{"compound": "lithium silver lutetium sulfide (Li3AgLu4S8)", "space_group": "P-3m1", "method": "r2SCAN meta-GGA", "volume [Å³ per atom]": 19.9}
{"compound": "Sc2VAsO8", "space_group": "I-4", "method": "AM05", "volume [Å³ per atom]": 10.4}
{"compound": "intermetallic NaLi2AcBi2", "space_group": "P-3m1", "method": "PET-OMat-S (machine-learned potential)", "volume [Å³ per atom]": 27.7}
{"compound": "BaNb5O8", "space_group": "P4/m", "system": "+0.75% biaxial strain in the (001) plane", "method": "r2SCAN meta-GGA", "volume [Å³ per atom]": 13.1}
{"compound": "Ta2Co2AlAs", "space_group": "Pmn21", "method": "HSE06 hybrid DFT", "volume [Å³ per atom]": 15.0}
{"compound": "Zr3TiC2Pb2", "space_group": "P3m1", "method": "r2SCAN meta-GGA", "volume [Å³ per atom]": 17.9}
{"compound": "Hf3ScC2S2", "space_group": "P3m1", "method": "mBEEF", "volume [Å³ per atom]": 14.8}
{"compound": "Cd2Hg2S3Se", "space_group": "Pm", "system": "-2.25% biaxial strain in the (010) plane", "method": "HSE06 hybrid DFT", "volume [Å³ per atom]": 26.0}
{"compound": "MgTlSbBr6", "space_group": "P312", "method": "HSE06 hybrid DFT", "volume [Å³ per atom]": 36.1}
{"compound": "AuSi6F5", "space_group": "Cmcm", "method": "rev-vdW-DF2", "volume [Å³ per atom]": 22.2}
{"compound": "Ge3Sc2Se3Te3", "space_group": "R3m", "system": "at p = 1 GPa", "method": "rev-vdW-DF2", "volume [Å³ per atom]": 25.4}
{"compound": "intermetallic MnNi2Al3", "space_group": "P4/mmm", "method": "r2SCAN meta-GGA", "volume [Å³ per atom]": 12.4}
{"compound": "cadmium magnesium telluride (CdMg5Te6)", "space_group": "P3m1", "method": "r2SCAN meta-GGA", "volume [Å³ per atom]": 34.0}
{"compound": "YLaSi2O7", "space_group": "C2", "system": "C2 ordered phase, 100% dissimilar pairs", "method": "HSE06 hybrid DFT", "volume [Å³ per atom]": 13.7}
{"compound": "intermetallic Pt2Co5Ni3", "space_group": "P3m1", "system": "at p = 10 GPa", "method": "BEEF-vdW", "volume [Å³ per atom]": 11.8}
{"compound": "hafnium iron germanide (Hf5Fe4Ge)", "space_group": "P4/mmm", "method": "PET-OMat-S (machine-learned potential)", "volume [Å³ per atom]": 16.1}